DFT results

ωB97M-V//ωB97X-D3(BJ) predicts that the gas-phase dissociative ionization e⁻ + IrCp(CO)(OH2) → IrCp(OH2) + CO⁺ + 2 e⁻ (remark: not checked against measurements; a ground state's spin is unsure) has a 0 K thermochemical threshold energy of 16.91 eV.

B2GP-PLYP-D3(BJ)//ωB97X-D3(BJ) gives the gas-phase dissociative ionization e⁻ + AlCl2(StBu) → AlCl(StBu) + Cl⁺ + 2 e⁻ (remark: not checked against measurements) a 0 K thermochemical threshold energy of 17.82 eV.

ωB97M-V//ωB97X-D3(BJ) predicts that the gas-phase dissociative ionization e⁻ + Sn(iPr)(NMe2)2 → Sn(iPr)(NMe2) + NMe2⁺ + 2 e⁻ (remark: not checked against measurements; a ground state's spin is unsure; the ion is taken intact, though it has a lower isomer) has a 0 K thermochemical threshold energy of 9.93 eV.

B2GP-PLYP-D3(BJ)//ωB97X-D3(BJ) gives the electron-impact fragmentation of MnBr(CO)₄ gas into the anion MnBr(CO)₃⁻ and the cation CO⁺ (remark: not checked against measurements; the double hybrid and the other functionals disagree; spin-contaminated) a 0 K thermochemical threshold energy of 13.85 eV.